Simulation summary

1. the reaction N(CH3)2* → CH3NCH2* + H* on Si-terminated Mo3Si(110) precovered with 14.8 N per nm², 1.35 nm² cell: RPBE//rev-vdW-DF2 (remark: the surface itself rearranges; the layer rearranges into a lower form than its reference; the layer has a lower arrangement that the search missed; counts from the reactant's rearranged layer; may include a further rebuilding of the surface) E_TS − E_IS, with the adsorbed reactant as initial state 1.30 eV
2. the reaction CH3CH* → CH3* + CH* on Al-terminated NiAl(100): r2SCAN+rVV10//rev-vdW-DF2 (remark: the same calculation in rev-vdW-DF2 missed its lab check) E_TS − E_IS, with the adsorbed reactant as initial state 2.02 eV
3. the reaction SiH3OC(CH3)(CHC(CH3)(O))* → acac* + SiH3* on Ir(100), acac: acetylacetonate: r2SCAN+rVV10//rev-vdW-DF2 (remark: the same calculation in rev-vdW-DF2 missed its lab check; a lower, chelated state may have been missed; the path may rise further; it probably has a faster way to split; only an estimate, as no saddle converged; a reactant or product has no intact minimum; further bonds break past the saddle) E_TS − E_IS, with the adsorbed reactant as initial state 0.02 eV
4. the reaction CH2C(CH)CH* → CH2CCH* + CH* on Al/Ru-terminated RuAl(110): RPBE//rev-vdW-DF2 E_TS − E_IS, with the adsorbed reactant as initial state 0.27 eV